Computed values

ordered ZnSe0.125Te0.875 (space group No. 156) by PBEsol → mean atomic volume 27.2 A^3/atom